DFT results

formula & space group & functional & result \\
\hline
rhombohedral MgTi$_{2}$Fe$_{8}$Ga & R3m, no. 160 & r2SCAN & mean net atomic charge of Mg from Bader analysis 1.57 e; mean net atomic charge of Ti from Bader analysis 1.27 e; mean net atomic charge of Fe from Bader analysis -0.51 e; mean net atomic charge of Ga from Bader analysis -0.03 e \\
trigonal Tl$_{6}$Ge$_{2}$O$_{7}$ & P-3, no. 147 & r2SCAN & mean net atomic charge of Tl from Bader analysis 0.69 e; mean net atomic charge of Ge from Bader analysis 2.43 e; mean net atomic charge of O from Bader analysis -1.29 e \\
rhombohedral Y$_{8}$PSe$_{4}$S$_{3}$ & R-3m, no. 166 & r2SCAN & mean net atomic charge of Y from Bader analysis 1.72 e; mean net atomic charge of P from Bader analysis -2.23 e; mean net atomic charge of Se from Bader analysis -1.54 e; mean net atomic charge of S from Bader analysis -1.79 e \\
AgGaOS & P21/c & r2SCAN & mean net atomic charge of Ag from Bader analysis 0.37 e; mean net atomic charge of Ga from Bader analysis 1.76 e; mean net atomic charge of O from Bader analysis -1.31 e; mean net atomic charge of S from Bader analysis -0.82 e \\
orthorhombic Co$_{6}$ZnAl$_{5}$ & Cmmm, no. 65 & r2SCAN & mean net atomic charge of Co from Bader analysis -1.72 e; mean net atomic charge of Zn from Bader analysis 0.14 e; mean net atomic charge of Al from Bader analysis 2.03 e \\
triclinic SnW$_{3}$(PO$_{4}$)$_{6}$ & P1, no. 1 & r²SCAN+U & mean net atomic charge of Sn from Bader analysis 2.80 e; mean net atomic charge of W from Bader analysis 2.95 e; mean net atomic charge of P from Bader analysis 3.92 e; mean net atomic charge of O from Bader analysis -1.47 e \\
orthorhombic TaI$_{2}$Cl$_{2}$ & Immm, no. 71 & r²SCAN+rVV10 & mean net atomic charge of Ta from Bader analysis 1.87 e; mean net atomic charge of I from Bader analysis -0.35 e; mean net atomic charge of Cl from Bader analysis -0.58 e \\
orthorhombic CoGa$_{2}$TeO$_{8}$ & Cmmm, no. 65 & r²SCAN+U & mean net atomic charge of Co from Bader analysis 1.72 e; mean net atomic charge of Ga from Bader analysis 2.06 e; mean net atomic charge of Te from Bader analysis 3.46 e; mean net atomic charge of O from Bader analysis -1.16 e \\